Q: What does AM05 give for La2Cu2SbP in P-6m2?
A: The average volume per atom is 22 Å³/atom.

Task: estimate the PET-OMAD-S (machine-learned potential) result for Pd2AgZn in Fm-3m (at 4 GPa).
Answer: average volume per atom 14 Å³/atom

Q: What does GGA-PBEsol give for Nb3Mo3PtAl in Pmm2?
A: The average volume per atom is 16 Å³/atom.

Q: What does r²SCAN give for BiCuO2 in P63/mmc?
A: The average volume per atom is 17 Å³/atom.